{"formula": "LiAsCr4O8", "sg": "I-4m2, No. 119", "case": "(001)-plane biaxial strain: +0.5%", "xc": "PBEsol", "c-axis lattice parameter [angstrom]": 8.101, "density [g/cm³]": 4.761, "average distance from each atom to its closest neighbor [angstrom]": 1.977, "shortest Li–X distance (X in the first shell) [angstrom]": 1.986, "longest Li–neighbour distance in the first coordination sphere [angstrom]": 1.987, "strain perpendicular to the (001) plane [%]": -0.837}